Computed values

crystal & symmetry & system & functional & remark & result \\
\hline
Re2S3Te & P-1 & I substituting for S (site 2 of 3), 1 in 18 & HSE06+D3(BJ) & doubtful: it includes the strain energy of another functional's geometry & substitution energy E_sub 2.34 eV \\
Ga2RuV5 & P-4m2 & neutral O interstitial (O_i), 32-atom supercell, referenced to the pure elements & r2SCAN+D3(BJ)-ATM & - & defect formation enthalpy ΔHf -2.46 eV \\